Computed values

- Si(100)-(2×1), with one H on each dimer atom versus amorphous SiO2 with 4.1 OH per nm², initial uptake of tricarbonyl(trimethylenemethane)ruthenium after the inhibitor trimethoxy(propyl)silane (100 Pa; a layer with a one-molecule gap in each cell wherever it stays), precursor at 10 Pa: transition-state theory on rev-vdW-DF2//r2SCAN+rVV10 (no better than guessing on published processes) (remark: this method missed its lab check on sticking probabilities; first steps on ideal surfaces, not a film's selectivity; one patch of a glass that a learned potential made; the reference surface relaxed to a lower form; the slab has a lower form; this approach missed its lab check on selectivity; uptake on H-terminated Si is rough) log10 relative uptake rate (H-terminated Si vs. SiO2, 150 °C) -8.9